Simulation summary

Crystal	Case	Theory	Remark	Result
Ni(PF3)4* → Ni(PF3)3* + PF3* on Cl-precovered (5.2 nm⁻²) Ni/Si-terminated NiSi(111)	slab area 1.54 × 10⁻¹⁴ cm² per cell	rev-vdW-DF2	this method missed its lab check on clean surfaces' barriers; the barrier may be too high, as the path starts above the reactants' lowest state; the layer rearranges into a higher form than its reference, and a lower one may exist; the search may have missed a lower arrangement of the layer; the clean surface was searched harder than the layer	transition-state destabilization relative to the clean surface, both energies referenced to the gas (positive = less stable) 0.69 eV
amorphous 4:1:1 indium-gallium-zinc oxide	O atom (bonded to 1 In, 1 Ga and 1 Zn; to 2 In, 1 Ga and 1 Zn without the defect; 1.79 Å from the defect) at an O vacancy (charge +2; the missing O was bonded to 3 In and 1 Ga; nearest metals Ga at 2.3 Å, In at 2.6 Å, In at 2.6 Å, In at 2.6 Å and Zn at 2.7 Å)	r2SCAN meta-GGA	not checked against measurements; a learned potential made the glass; without the cell's charged background, about 0.2 eV higher per unit of positive charge; with the core hole its sign may differ	initial-state ΔBE(O 1s) vs. the O mean in the defect-free film 0.27 eV; ΔEB(O 1s, initial state) with respect to the same site in the defect-free cell 0.10 eV
Zr(CH3O)(CH3) adsorbed on Al-terminated D023-ZrAl3(110)	-	optB88-vdW//rev-vdW-DF2	the same calculation in rev-vdW-DF2 missed its lab check	energy of formation from Zr(s), CH4(g), H2O(g) and H2(g) -0.70 eV
reaction Ru(cymene)(chd)* → Ru(cyclo[CH2CHCHCHCHCH])(cymene)* + H* on Ru(0001) precovered with 7.5 O per nm²	1.59 nm² cell, chd: 1,3-cyclohexadiene, cymene: p-cymene	harmonic transition-state theory on RPBE//rev-vdW-DF2	any barrier to entering the layer is left out; may be too fast, as any rise to the separated fragments isn't counted	log10 of the probability of reaction per impinging gas molecule at 300 °C, provided the layer does not block it -16.7
amorphous In-Zn oxide (In:Zn = 1:1)	O atom (bonded to 2 In and 2 Zn at 1.96 to 2.26 Å), defect-free, quenched sample 6	r2SCAN meta-GGA	such values missed their lab check; a learned potential made the glass	¹⁷O quadrupole coupling constant (C_Q) -1.43 MHz; EFG tensor asymmetry 0.24
iPrOH adsorbed on α-cristobalite SiO2(101) with 4.9 F per nm²	coverage 0.61 per nm², intact	ωB97M-V//r2SCAN+rVV10	not checked against measurements	adsorption energy (negative if bound) -0.55 eV
amorphous 1:2:1 indium-gallium-zinc oxide	O atom (bonded to 2 Ga and 1 Zn; to 3 Ga and 1 Zn without the defect; 3.03 Å from the defect) at an O vacancy holding one H (charge +1; as H on metal; the missing O was bonded to 2 Ga and 1 Zn; nearest metals Ga at 1.6 Å, Zn at 2.6 Å, Ga at 2.7 Å, Ga at 2.9 Å and Ga at 3.1 Å)	r2SCAN meta-GGA	such values missed their lab check; a learned potential made the glass	¹⁷O quadrupole coupling constant (C_Q) 5.06 MHz; EFG tensor asymmetry 0.04
the gas-phase dissociative ionization e⁻ + ScEt2(OH) → ScEt(OH)⁺ + C2H5 + 2 e⁻	-	CCSD(T)//ωB97X-D3(BJ)	not checked against measurements	thermochemical onset at 0 K 8.58 eV